Calculated properties

With DFT (LDA), we obtain for trigonal BiHgRbCl6 (P312) (remark: doubtful) a directionally averaged hole effective mass (harmonic mean) of 5.954 m0.
With hybrid DFT (HSE06), we obtain for trigonal Ga3P2As (P3m1) (+3% isotropic strain within the (0001) plane) a computed band gap of 1.52 eV.
With hybrid DFT (HSE06), we obtain for Ge2Si3 (R3m) a computed band gap of 1.08 eV.
Calculations on monoclinic W2NbCN2 (Cm) with BEEF-vdW yield a volume per atom of 10.6 Å^3/atom.
Calculations on trigonal NaCsPH (P3m1) with DFT (LDA) yield a ΔH_f of -0.41 eV per atom.
With HSE12+SOC, we obtain for monoclinic ordered CsK0.5Rb0.5PtC2 (Cm) an incompressibility of 37 GPa.
With DFT (LDA), we obtain for rhombohedral ordered Ca2Si0.5Ge0.5 (R-3m) a computed band gap of 0.42 eV.
Calculations on monoclinic Ni2GeO6 (C2/m) with r2SCAN+rVV10 yield a computed band gap of 1.51 eV.
With DFT (r2SCAN), we obtain for Ag2SnGeCl6 (R3) a density ρ of 3.545 g cm⁻³, a mean nearest-neighbour distance of 2.519 angstrom, a cell length a of 7.195 angstrom, a c-axis lattice parameter of 19.43 angstrom and a mean distance d_avg of the 6 nearest atoms from the Sn site of 2.990 angstrom.
With DFT (r2SCAN), we obtain for trigonal Cd3Be3S5Se (P3m1) a volume per atom of 20.1 Å^3/atom.
Calculations on rhombohedral InCsO2 (R-3m) with DFT (r2SCAN) yield a Γ-point frequency of the computational cell's topmost phonon branch of 462.8 cm-1.
Calculations on half-Heusler IrZrSb with PET-OMAD-S (machine-learned potential) yield an incompressibility of 172 GPa.